formula; symmetry; functional; result
tetragonal AlCrIr2; #123; r²SCAN; "EFG V_zz (Cr) -1.64 ×10²¹ V/m²; chromium electric field gradient (EFG) asymmetry parameter 0.00; absolute value of the nuclear quadrupole coupling constant of chromium 5.95 MHz; highest-frequency Cr NQR line 2.98 MHz; EFG V_zz (Al) -0.65 ×10²¹ V/m²; aluminum electric field gradient (EFG) asymmetry parameter 0.00"
monoclinic C12H15FN2O4; #5; r²SCAN+rVV10; "EFG V_zz (F) 28.0 ×10²¹ V/m²; fluorine electric field gradient (EFG) asymmetry parameter 0.04"
orthorhombic Cu2PdCa2; #71; r²SCAN; "EFG V_zz (Ca) -1.63 ×10²¹ V/m²; calcium electric field gradient (EFG) asymmetry parameter 0.21; absolute value of the nuclear quadrupole coupling constant of calcium 1.60 MHz; highest-frequency Ca NQR line 0.342 MHz; EFG V_zz (Pd) -10.1 ×10²¹ V/m²; palladium electric field gradient (EFG) asymmetry parameter 0.06"
tetragonal InNi2Ce2; #127; r²SCAN; "EFG V_zz (Ni) 6.69 ×10²¹ V/m²; nickel electric field gradient (EFG) asymmetry parameter 0.17; absolute value of the nuclear quadrupole coupling constant of nickel 26.2 MHz; highest-frequency Ni NQR line 13.2 MHz; EFG V_zz (In) 7.69 ×10²¹ V/m²; indium electric field gradient (EFG) asymmetry parameter 0.00"
Rb3Tm2BiS6; C2/m; r²SCAN+rVV10; "EFG V_zz (Bi) -5.42 ×10²¹ V/m²; bismuth electric field gradient (EFG) asymmetry parameter 0.05; absolute value of the nuclear quadrupole coupling constant of bismuth 55.3 MHz; highest-frequency Bi NQR line 9.22 MHz"
orthorhombic CuLaBaS3; #62; r²SCAN; "EFG V_zz (Ba) -2.74 ×10²¹ V/m²; barium electric field gradient (EFG) asymmetry parameter 0.70; absolute value of the nuclear quadrupole coupling constant of barium 15.7 MHz; highest-frequency Ba NQR line 8.45 MHz; EFG V_zz (La) 6.66 ×10²¹ V/m²; lanthanum electric field gradient (EFG) asymmetry parameter 0.63"
tetragonal Pd3MnLa2P4; #115; r²SCAN; "EFG V_zz (La) 1.20 ×10²¹ V/m²; lanthanum electric field gradient (EFG) asymmetry parameter 0.53; absolute value of the nuclear quadrupole coupling constant of lanthanum 5.97 MHz; highest-frequency La NQR line 1.24 MHz; EFG V_zz (Mn) 0.67 ×10²¹ V/m²; manganese electric field gradient (EFG) asymmetry parameter 0.00"
tetragonal Mg2Ca3; #127; r²SCAN; "EFG V_zz (Mg) 0.68 ×10²¹ V/m²; magnesium electric field gradient (EFG) asymmetry parameter 0.82; absolute value of the nuclear quadrupole coupling constant of magnesium 3.29 MHz; highest-frequency Mg NQR line 0.897 MHz"